* Mg₄Se₃Te (#8), (010) face, film thickness 8.6 Å: DFT (LDA) (remark: doubtful: it includes the strain energy of another functional's geometry) surface energy 0.54 J/m²